DFT results

initially clean Ir(100) after adsorption of 3.4 O atoms per nm², 1.18 nm² cell by r2SCAN+rVV10 (remark: from a provisional projection) → ⟨ICOHP⟩ of intact Ir–Ir back bonds, before modification, surface Ir sites taking up 1 added O -1.62 eV, back-bond strength as mean ICOHP after modification, intact Ir–Ir bonds of surface Ir bonded to 1 added O -1.45 eV